Simulation summary

Formula, Symmetry, Case, Functional, Remark, Result
AgBiF4, R-3m, on the lattice of NaBiF4, LDA, doubtful, hole mass (harmonic mean over directions) 2.883 m_e
MnI₂, -, ultrathin sheet, r2SCAN, without LO-TO splitting, highest zone-center phonon frequency 205 cm-1